First-principles data

At the DFT-PBEsol level, Rb2KInI4 (P2/m) shows a polycrystalline shear modulus in the Voigt-Reuss-Hill approximation of 5.69 GPa, a VRH Young's modulus of 14.91 GPa, a Poisson's ratio from the Hill-averaged bulk and shear moduli of 0.309, a speed of sound (longitudinal, polycrystalline) of 2.313 km s⁻¹ and a transverse wave speed cT in a polycrystalline solid of 1.216 km s⁻¹.

According to PET-MAD-S 1.6 (machine-learned potential), NaScIn2Cl6 (R3) has a polycrystalline shear modulus in the Voigt-Reuss-Hill approximation of 6.09 GPa, a VRH Young's modulus of 16.29 GPa, an elastic stiffness c11 of 29.44 GPa, an elastic stiffness c12 of 19.71 GPa, an elastic stiffness c13 of 11.97 GPa and an elastic stiffness c33 of 16.43 GPa.

According to DFT-PBEsol, CaMg5Bi4 (P-3m1) has a polycrystalline shear modulus in the Voigt-Reuss-Hill approximation of 18.21 GPa, a VRH Young's modulus of 47.29 GPa, an elastic stiffness c11 of 66.56 GPa, an elastic stiffness c12 of 32.07 GPa, an elastic stiffness c13 of 22.30 GPa and an elastic stiffness c33 of 66.46 GPa.

At the PET-OMat-S (machine-learned potential) level, Ge2Sn7C (R3m) shows a polycrystalline shear modulus in the Voigt-Reuss-Hill approximation of 19.53 GPa, a VRH Young's modulus of 50.87 GPa, an elastic stiffness c11 of 67.50 GPa, an elastic stiffness c12 of 30.59 GPa, an elastic stiffness c13 of 25.66 GPa and an elastic stiffness c33 of 88.90 GPa.

At the rev-vdW-DF2 level, Ge2Bi2Se5 (R3m) shows a polycrystalline shear modulus in the Voigt-Reuss-Hill approximation of 12.80 GPa, a VRH Young's modulus of 34.13 GPa, an elastic stiffness c11 of 67.04 GPa, an elastic stiffness c12 of 28.44 GPa, an elastic stiffness c13 of 20.55 GPa and an elastic stiffness c33 of 43.45 GPa.

According to DFT-r2SCAN, MgRuGe2O6 (C2/m) has a polycrystalline shear modulus in the Voigt-Reuss-Hill approximation of 63.92 GPa, a VRH Young's modulus of 161.9 GPa, a Poisson's ratio from the Hill-averaged bulk and shear moduli of 0.266, a speed of sound (longitudinal, polycrystalline) of 6.007 km s⁻¹ and a transverse wave speed cT in a polycrystalline solid of 3.390 km s⁻¹.

At the EAM (force field) level, AgAl6 (C2/m) shows a polycrystalline shear modulus in the Voigt-Reuss-Hill approximation of 26.70 GPa, a VRH Young's modulus of 72.76 GPa, a Poisson's ratio from the Hill-averaged bulk and shear moduli of 0.362, a speed of sound (longitudinal, polycrystalline) of 5.675 km s⁻¹, a transverse wave speed cT in a polycrystalline solid of 2.635 km s⁻¹ and a Debye temperature from elastic wave velocities of 346.1 K.

At the PET-OMAD-S (machine-learned potential) level, MoRh (P4/mmm) shows a polycrystalline shear modulus in the Voigt-Reuss-Hill approximation of 141.9 GPa, a VRH Young's modulus of 361.1 GPa, an elastic stiffness c11 of 521.1 GPa, an elastic stiffness c12 of 88.46 GPa, an elastic stiffness c13 of 176.9 GPa and an elastic stiffness c33 of 449.2 GPa.

At the PET-OMAD-S (machine-learned potential) level, MgZn4Se4Te (Cm) shows a polycrystalline shear modulus in the Voigt-Reuss-Hill approximation of 22.53 GPa, a VRH Young's modulus of 59.49 GPa, a Poisson's ratio from the Hill-averaged bulk and shear moduli of 0.320, a speed of sound (longitudinal, polycrystalline) of 4.127 km s⁻¹, a transverse wave speed cT in a polycrystalline solid of 2.121 km s⁻¹ and a Debye temperature from elastic wave velocities of 244.6 K.

According to DFT-r2SCAN, ZrS2 (Fd-3m) has a polycrystalline shear modulus in the Voigt-Reuss-Hill approximation of 30.03 GPa, a VRH Young's modulus of 73.52 GPa, an elastic stiffness c11 of 72.52 GPa, an elastic stiffness c12 of 30.33 GPa, an elastic stiffness c44 of 38.05 GPa and a maximum phonon frequency at Γ (simulation cell) of 330.7 cm^-1.

At the MACE-MPA-0 (machine-learned potential) level, MoAlB4 (P6/mmm) shows a polycrystalline shear modulus in the Voigt-Reuss-Hill approximation of 106.3 GPa, a VRH Young's modulus of 287.5 GPa, an elastic stiffness c11 of 587.8 GPa, an elastic stiffness c12 of 189.0 GPa, an elastic stiffness c13 of 197.1 GPa and an elastic stiffness c33 of 568.7 GPa.

According to PET-OMAD-S (machine-learned potential), Ti4Pt4SnSi3 (I-42m) has a polycrystalline shear modulus in the Voigt-Reuss-Hill approximation of 67.58 GPa, a VRH Young's modulus of 178.0 GPa, an elastic stiffness c11 of 227.9 GPa, an elastic stiffness c12 of 127.3 GPa, an elastic stiffness c13 of 128.9 GPa and an elastic stiffness c33 of 229.3 GPa.

According to PET-OMAD-S (machine-learned potential), In7Pb2 (P-31m) has a polycrystalline shear modulus in the Voigt-Reuss-Hill approximation of 6.00 GPa, a VRH Young's modulus of 17.19 GPa, an elastic stiffness c11 of 56.90 GPa, an elastic stiffness c12 of 37.06 GPa, an elastic stiffness c13 of 32.26 GPa and an elastic stiffness c33 of 60.36 GPa.

At the SevenNet-0 (machine-learned potential) level, Sc3AsS2 (Immm) shows a polycrystalline shear modulus in the Voigt-Reuss-Hill approximation of 32.31 GPa, a VRH Young's modulus of 85.56 GPa, a Poisson's ratio from the Hill-averaged bulk and shear moduli of 0.324, a speed of sound (longitudinal, polycrystalline) of 5.558 km s⁻¹, a transverse wave speed cT in a polycrystalline solid of 2.835 km s⁻¹ and a Debye temperature from elastic wave velocities of 355.3 K.

According to PET-OMAD-S (machine-learned potential), Ga2S2Se (I41md) has a polycrystalline shear modulus in the Voigt-Reuss-Hill approximation of 19.52 GPa, a VRH Young's modulus of 47.11 GPa, an elastic stiffness c11 of 63.27 GPa, an elastic stiffness c12 of 9.74 GPa, an elastic stiffness c13 of 11.87 GPa and an elastic stiffness c33 of 48.90 GPa.

According to MACE-MPA-0 (machine-learned potential), Ga4GeSb2Te (I-42m) has a polycrystalline shear modulus in the Voigt-Reuss-Hill approximation of 23.49 GPa, a VRH Young's modulus of 60.56 GPa, an elastic stiffness c11 of 67.39 GPa, an elastic stiffness c12 of 38.98 GPa, an elastic stiffness c13 of 37.83 GPa and an elastic stiffness c33 of 66.49 GPa.

According to PET-MAD-S 1.6 (machine-learned potential), MgZn2SSe2 (Cmc21) has a polycrystalline shear modulus in the Voigt-Reuss-Hill approximation of 25.30 GPa, a VRH Young's modulus of 66.58 GPa, a Poisson's ratio from the Hill-averaged bulk and shear moduli of 0.316, a speed of sound (longitudinal, polycrystalline) of 4.732 km s⁻¹, a transverse wave speed cT in a polycrystalline solid of 2.457 km s⁻¹ and a Debye temperature from elastic wave velocities of 288.8 K.

At the PET-OMat-S (machine-learned potential) level, Co3Ni2 (C2/m) shows a polycrystalline shear modulus in the Voigt-Reuss-Hill approximation of 95.73 GPa, a VRH Young's modulus of 242.6 GPa, a Poisson's ratio from the Hill-averaged bulk and shear moduli of 0.267, a speed of sound (longitudinal, polycrystalline) of 5.772 km s⁻¹, a transverse wave speed cT in a polycrystalline solid of 3.252 km s⁻¹ and a Debye temperature from elastic wave velocities of 487.4 K.

According to PET-MAD-S 1.6 (machine-learned potential), Cs2ZnSnCl6 (Fm-3m) has a polycrystalline shear modulus in the Voigt-Reuss-Hill approximation of 14.49 GPa, a VRH Young's modulus of 37.71 GPa, an elastic stiffness c11 of 54.77 GPa, an elastic stiffness c12 of 20.07 GPa, an elastic stiffness c44 of 12.84 GPa and a Poisson's ratio from the Hill-averaged bulk and shear moduli of 0.301.

According to MACE-MPA-0 (machine-learned potential), HfScCu (P4/nmm) has a polycrystalline shear modulus in the Voigt-Reuss-Hill approximation of 44.04 GPa, a VRH Young's modulus of 110.3 GPa, an elastic stiffness c11 of 141.7 GPa, an elastic stiffness c12 of 37.99 GPa, an elastic stiffness c13 of 52.30 GPa and an elastic stiffness c33 of 103.0 GPa.

At the PET-OMAD-S (machine-learned potential) level, Li2ZnGeS2Se2 (C2) shows a polycrystalline shear modulus in the Voigt-Reuss-Hill approximation of 18.40 GPa, a VRH Young's modulus of 48.33 GPa, a Poisson's ratio from the Hill-averaged bulk and shear moduli of 0.314, a speed of sound (longitudinal, polycrystalline) of 4.269 km s⁻¹, a transverse wave speed cT in a polycrystalline solid of 2.225 km s⁻¹ and a Debye temperature from elastic wave velocities of 269.1 K.

According to DFT-HSE06, MgPd3Co2 (P-3m1) (remark: doubtful: the cell is unstable against strain in DFT) has a polycrystalline shear modulus in the Voigt-Reuss-Hill approximation of 59.39 GPa, a VRH Young's modulus of 155.3 GPa, an elastic stiffness c11 of 233.1 GPa, an elastic stiffness c12 of 95.32 GPa, an elastic stiffness c13 of 74.20 GPa and an elastic stiffness c33 of 254.6 GPa.

According to MACE-MPA-0 (machine-learned potential), In3NAsSb (P3m1) has a polycrystalline shear modulus in the Voigt-Reuss-Hill approximation of 14.21 GPa, a VRH Young's modulus of 39.13 GPa, an elastic stiffness c11 of 69.93 GPa, an elastic stiffness c12 of 39.59 GPa, an elastic stiffness c13 of 41.93 GPa and an elastic stiffness c33 of 94.97 GPa.

According to DFT-PBEsol, B12AsP (R3m) has a polycrystalline shear modulus in the Voigt-Reuss-Hill approximation of 180.1 GPa, a VRH Young's modulus of 414.3 GPa, a maximum phonon frequency at Γ (simulation cell) of 1036 cm^-1, an alloy formation enthalpy from the R-3m parent compounds B6P and B6As of 4.112 meV atom⁻¹, a Poisson's ratio from the Hill-averaged bulk and shear moduli of 0.150 and a speed of sound (longitudinal, polycrystalline) of 11.82 km s⁻¹.